{"formula": "α-Zn3P2", "sg": "P42/nmc", "case": "Ti substituting for Zn (site 1 of 3), 1 in 24", "xc": "PET-MAD-S 1.6 (machine-learned potential)", "substitution energy [eV]": -0.43}
{"formula": "tetragonal MnPd4", "sg": "I4/m", "xc": "PET-OMat-S (machine-learned potential)", "remark": "not the ground state", "average volume per atom [Å³ per atom]": 15.2}
{"formula": "tetragonal La2Pd4AgGa3", "sg": "P-4m2", "xc": "HISS", "calculated energy band gap [eV]": 0.00}
{"formula": "La3CoAl3Si2", "sg": "P-62m", "xc": "DFT-PBEsol", "formation energy per atom [eV/atom]": -0.60}
{"formula": "monoclinic BeSb2", "sg": "C2/c", "xc": "vdW-DF3-opt1", "calculated HOMO-LUMO energy gap ΔEHL [eV]": 0.193}
{"formula": "Ni3In", "sg": "Pm-3m", "case": "Mn substituting for Ni, 8.33% Mn", "xc": "DFT (r2SCAN)", "unit cell dimension a [angstrom]": 3.722, "mean distance between the dopant and its 12 nearest neighbours [angstrom]": 2.648, "volumetric strain based on volume per atom [%]": 1.876}
{"formula": "tetragonal HfPdNi", "sg": "I4mm", "xc": "mBEEF", "remark": "doubtful: it includes the strain energy of another functional's geometry", "formation energy per atom [eV/atom]": -0.64}
{"formula": "Ba2Se3", "sg": "Cmc21", "case": "neutral Se interstitial, 30-atom cell", "xc": "hybrid DFT (HSE06)", "maximum atomic displacement in the host lattice [angstrom]": 1.183}